In3Ga5Al2P6As4 (#5) by optB88-vdW (remark: doubtful: it includes the strain energy of another functional's geometry) => energy of mixing from In4AlP3As2 and Ga4AlP3As2 in the I-4m2 structure 13.42 meV/atom